Computed values

compound  system  theory  electron affinity [eV]
3R-ScAgO2  (11-20) facet, 9.6 Å slab  r²SCAN  2.44